2D NbOI2 (monolayer, NbOI2 prototype), εxx = εyy = +2%, geometry optimized from a polar structure by DFT-r2SCAN (remark: the same calculation in r2SCAN+rVV10 missed its lab check) → polar displacement of the metals along the metal-oxygen chain axis 0.202 Å
1L-NbOCl2 in the NbOI2-type phase, at +2% strain along the halogen-bridged axis with the other axis held, relaxed from a polar start by DFT (LDA) (remark: the same calculation in r2SCAN+rVV10 missed its lab check) → polar displacement of the metals along the metal-oxygen chain axis 0.056 Å